Simulation summary

With r2SCAN, we obtain for tetragonal Mg3AgAu2 [P4/mmm, No. 123] an absorption of a small sphere in water (400 to 700 nm) of 7.9 μm²/μm³ and an absorption of a small sphere in water (700 to 1350 nm) of 2.4 μm²/μm³. Calculations on monoclinic Pd8AuAs2 [C2/m, No. 12] with r2SCAN yield an absorption of a small sphere in water (400 to 700 nm) of 19 μm²/μm³ and an absorption of a small sphere in water (700 to 1350 nm) of 5.3 μm²/μm³. With r2SCAN, we obtain for tetragonal Nb2Ni2Rh [P4/mbm, No. 127] a reflectance (450 nm) of 59 %, a reflectance (550 nm) of 53 %, a reflectance (633 nm) of 51 % and a reflectance (650 nm) of 51 %. Calculations on monoclinic Na5Ca2Al(PO4)4 [Cc, No. 9] with r2SCAN yield a bulk over shear modulus of 1.80, a longitudinal sound speed of 5.97 km/s, a transverse sound speed of 3.37 km/s, a mean sound speed of 3.75 km/s, a Debye temperature of 481 K and a minimum lattice thermal conductivity of 1.3 W/(m K). Calculations on Sr2MnRh2 [Immm] with r2SCAN yield a shear modulus of 26.6 GPa, a Young's modulus of 69.8 GPa, a Poisson ratio of 0.31, a density of 6.26 g/cm³, a hydrostatic bulk modulus of 62.1 GPa and a universal anisotropy index of 0.32. Calculations on tetragonal Pt2AuB2 [I4/mmm, No. 139] with r2SCAN yield a states at Fermi level with spin-orbit coupling of 0.23 per eV per atom. Calculations on tavorite LiMg(SO4)F with r2SCAN yield a quadrupole coupling size (S) of 0.996 MHz, a highest NQR line (S) of 0.543 MHz, a field gradient Vzz (F) of -4.23 ×10²¹ V/m² and a field gradient's asymmetry (F) of 0.74. With r2SCAN+U shifted to the HSE06 gap, we obtain for monoclinic lanthanum nickel manganese oxide [C2/m, No. 12] a refractive index at 589 nm (nearly perpendicular to the bc plane) of 2.50, a refractive index at 589 nm (along b) of 2.52 and a refractive index at 589 nm (at 5° from c) of 2.56.